Calculated properties

| formula | space group | system | method | remark | adsorption energy of NH3 on a metal or metalloid ion [eV] |
|---|---|---|---|---|---|
| triclinic Ti₇MnO₁₆ | P1̄ | (21̄2) slab | DFT (r2SCAN) | - | -1.95 |
| CaSn(BO3)2 | R-3 | (10-14) surface, on: cation | DFT (r2SCAN) | - | -1.52 |
| monoclinic W₃Hf₅O₁₉ | C2 | (100) slab | DFT (r2SCAN) | - | -1.74 |
| orthorhombic VAuO₃ | Pnna | (101) slab, on: cation | r2SCAN+U | - | -1.50 |
| Ba4Zr3TiO12 | P4/mmm | (001) surface | DFT (r2SCAN) | - | -0.84 |
| CeSiO4 | I41/amd | (100) surface | DFT (r2SCAN) | - | -0.88 |
| monoclinic BaBiO3 | C2/m | (31-1) surface | DFT (r2SCAN) | with the NH3 split | -1.03 |
| MnTi2O6 | Fddd | (131) surface, on: cation | r2SCAN+U | - | -1.50 |